Simulation summary

At the r²SCAN+rVV10 level, N-covered Rh(100) at a coverage of 10.5 N atoms/nm², starting from the clean surface (periodic surface cell, 1.15 nm² in area) (remark: a rebuilt layer, which a real surface needn't reach; from a provisional projection; its electronic state is in doubt; r2SCAN+rVV10's magnetism here may be an artefact) shows a baseline mean ICOHP per surviving Rh–Rh back bond, prior to modification, surface Rh that goes on to bond 2 added N of -1.32 eV and an avg. ICOHP (Rh–Rh back bonds, intact), after modification, surface Rh bound to 2 added N of -0.80 eV.